Crystal  Space group  System  Functional  Remark  Result
InAl4Sb5  Imm2  -  r²SCAN+rVV10  -  maximum directional lattice thermal conductivity at room temperature from the Boltzmann transport equation with r2SCAN 23.66 W m-1 K-1; κL enhancement of the isotopically pure crystal over natural abundance at room temperature in r2SCAN with van der Waals interactions 1.26 %
PrRbO₂  R-3m  -  r2SCAN meta-GGA  -  maximum directional lattice thermal conductivity at room temperature from the Boltzmann transport equation with r2SCAN 6.61 W m-1 K-1
Ag2In2GeS6  Cc  -  r²SCAN+rVV10  -  maximum directional lattice thermal conductivity at room temperature from the Boltzmann transport equation with r2SCAN 0.79 W m-1 K-1
MgAg₂GeO₄  Pc  temperature: 300  r2SCAN meta-GGA  -  maximum directional lattice thermal conductivity at room temperature from the Boltzmann transport equation with r2SCAN 0.81 W m-1 K-1; isotope-pure κph at room temperature, averaged over directions (BTE, r2SCAN) 0.75 W m-1 K-1; four-phonon (4ph) share of scattering among the phonons responsible for heat transport at room temperature from the Peierls–Boltzmann equation in r2SCAN 32.9 %; κ-weighted median phonon MFP (r2SCAN, BTE, 300 K) 1.2 nm; lattice contribution to the thermal conductivity along a at room temperature (Boltzmann transport, r2SCAN functional) 0.81 W m-1 K-1; lattice thermal conductivity along the b axis at room temperature (BTE, r2SCAN) 0.67 W m-1 K-1
copper vanadium telluride  P-43m  -  r2SCAN meta-GGA  -  maximum directional lattice thermal conductivity at room temperature from the Boltzmann transport equation with r2SCAN 6.37 W m-1 K-1
CdCu₂SiTeS₃  Pmn2₁  temperature: 300  r2SCAN meta-GGA  -  maximum directional lattice thermal conductivity at room temperature from the Boltzmann transport equation with r2SCAN 3.61 W m-1 K-1; isotope-pure κph at room temperature, averaged over directions (BTE, r2SCAN) 3.24 W m-1 K-1; four-phonon (4ph) share of scattering among the phonons responsible for heat transport at room temperature from the Peierls–Boltzmann equation in r2SCAN 14.7 %; κ-weighted median phonon MFP (r2SCAN, BTE, 300 K) 136.0 nm; lattice contribution to the thermal conductivity along a at room temperature (Boltzmann transport, r2SCAN functional) 3.39 W m-1 K-1; lattice thermal conductivity along the b axis at room temperature (BTE, r2SCAN) 2.62 W m-1 K-1
Ruddlesden–Popper Zr₂Ba₃O₇  -  -  r2SCAN meta-GGA  -  maximum directional lattice thermal conductivity at room temperature from the Boltzmann transport equation with r2SCAN 3.71 W m-1 K-1
NbMgSmCaO₆  Pc  -  r2SCAN meta-GGA  -  maximum directional lattice thermal conductivity at room temperature from the Boltzmann transport equation with r2SCAN 3.65 W m-1 K-1; κL(isotopically pure)/κL(natural) − 1 (r2SCAN, 300 K) 0.87 %
Sc₂SiTe  I4₁/amd  temperature: 300  r2SCAN meta-GGA  without scattering by electrons; metallic, and in good metals electrons carry most of the heat; the lattice part leaves out scattering by electrons, so may be too high  maximum directional lattice thermal conductivity at room temperature from the Boltzmann transport equation with r2SCAN 12.45 W m-1 K-1; isotope-pure κph at room temperature, averaged over directions (BTE, r2SCAN) 11.02 W m-1 K-1; lattice contribution to the thermal conductivity along a at room temperature (Boltzmann transport, r2SCAN functional) 12.45 W m-1 K-1; lattice thermal conductivity along the b axis at room temperature (BTE, r2SCAN) 12.45 W m-1 K-1; lattice thermal conductivity along [001] at room temperature obtained by solving the BTE with r2SCAN force constants 7.29 W m-1 K-1
InCaON  Pca2₁  -  r2SCAN meta-GGA  -  maximum directional lattice thermal conductivity at room temperature from the Boltzmann transport equation with r2SCAN 21.11 W m-1 K-1
CdCu₂SiSe₄  I-42m  temperature: 300  r2SCAN meta-GGA  -  maximum directional lattice thermal conductivity at room temperature from the Boltzmann transport equation with r2SCAN 3.52 W m-1 K-1; isotope-pure κph at room temperature, averaged over directions (BTE, r2SCAN) 3.40 W m-1 K-1; four-phonon (4ph) share of scattering among the phonons responsible for heat transport at room temperature from the Peierls–Boltzmann equation in r2SCAN 17.2 %; κ-weighted median phonon MFP (r2SCAN, BTE, 300 K) 134.8 nm; lattice contribution to the thermal conductivity along a at room temperature (Boltzmann transport, r2SCAN functional) 3.52 W m-1 K-1; lattice thermal conductivity along the b axis at room temperature (BTE, r2SCAN) 3.52 W m-1 K-1
BeMgGe₂P₄  I-4  -  r2SCAN meta-GGA  -  maximum directional lattice thermal conductivity at room temperature from the Boltzmann transport equation with r2SCAN 28.52 W m-1 K-1
Hf₃Y₄O₁₂  P-1  -  r2SCAN meta-GGA  -  maximum directional lattice thermal conductivity at room temperature from the Boltzmann transport equation with r2SCAN 7.71 W m-1 K-1
chalcopyrite copper aluminum diselenide  -  -  r2SCAN meta-GGA  -  maximum directional lattice thermal conductivity at room temperature from the Boltzmann transport equation with r2SCAN 6.00 W m-1 K-1
CuLa₃SiSe₇  P6₃  -  r²SCAN+rVV10  -  maximum directional lattice thermal conductivity at room temperature from the Boltzmann transport equation with r2SCAN 2.18 W m-1 K-1
HfSnO4  P2/c  temperature: 300  r2SCAN meta-GGA  -  maximum directional lattice thermal conductivity at room temperature from the Boltzmann transport equation with r2SCAN 18.15 W m-1 K-1; isotope-pure κph at room temperature, averaged over directions (BTE, r2SCAN) 16.02 W m-1 K-1; four-phonon (4ph) share of scattering among the phonons responsible for heat transport at room temperature from the Peierls–Boltzmann equation in r2SCAN 2.6 %; κ-weighted median phonon MFP (r2SCAN, BTE, 300 K) 74.2 nm; lattice contribution to the thermal conductivity along a at room temperature (Boltzmann transport, r2SCAN functional) 16.77 W m-1 K-1; lattice thermal conductivity along the b axis at room temperature (BTE, r2SCAN) 12.81 W m-1 K-1
Al₂SbP  R3m  -  r2SCAN meta-GGA  -  maximum directional lattice thermal conductivity at room temperature from the Boltzmann transport equation with r2SCAN 42.02 W m-1 K-1; κL(isotopically pure)/κL(natural) − 1 (r2SCAN, 300 K) 2.45 %
MgGeTeO6  P42nm  temperature: 300  r2SCAN meta-GGA  -  maximum directional lattice thermal conductivity at room temperature from the Boltzmann transport equation with r2SCAN 26.14 W m-1 K-1; isotope-pure κph at room temperature, averaged over directions (BTE, r2SCAN) 24.34 W m-1 K-1; four-phonon (4ph) share of scattering among the phonons responsible for heat transport at room temperature from the Peierls–Boltzmann equation in r2SCAN 2.4 %; κ-weighted median phonon MFP (r2SCAN, BTE, 300 K) 92.2 nm; lattice contribution to the thermal conductivity along a at room temperature (Boltzmann transport, r2SCAN functional) 22.20 W m-1 K-1; lattice thermal conductivity along the b axis at room temperature (BTE, r2SCAN) 22.20 W m-1 K-1
ZnBeSe2  I-42d  -  r²SCAN+rVV10  -  maximum directional lattice thermal conductivity at room temperature from the Boltzmann transport equation with r2SCAN 18.70 W m-1 K-1
Ba6ZrO8  Fm-3m  -  r2SCAN meta-GGA  -  maximum directional lattice thermal conductivity at room temperature from the Boltzmann transport equation with r2SCAN 1.81 W m-1 K-1
SnAl₂Te  I-42d  -  r²SCAN+rVV10  -  maximum directional lattice thermal conductivity at room temperature from the Boltzmann transport equation with r2SCAN 19.24 W m-1 K-1; κL enhancement of the isotopically pure crystal over natural abundance at room temperature in r2SCAN with van der Waals interactions 6.05 %
Rb3BP2  C2/c  -  r2SCAN meta-GGA  -  maximum directional lattice thermal conductivity at room temperature from the Boltzmann transport equation with r2SCAN 0.77 W m-1 K-1
AuGeAs  C2  -  r²SCAN+rVV10  -  maximum directional lattice thermal conductivity at room temperature from the Boltzmann transport equation with r2SCAN 25.35 W m-1 K-1
ZnCu₂SiTe₂S₂  C2  -  r2SCAN meta-GGA  -  maximum directional lattice thermal conductivity at room temperature from the Boltzmann transport equation with r2SCAN 6.11 W m-1 K-1